{"formula": "(001) Nb3Co2Au3 surface", "sg": "P4/mmm", "xc": "r2SCAN meta-GGA", "r2SCAN E_ads(H2O, molecular) [eV]": -0.25}
{"formula": "InGaS2", "sg": "R3m", "xc": "r²SCAN+rVV10", "volume [Å^3/atom]": 23.9}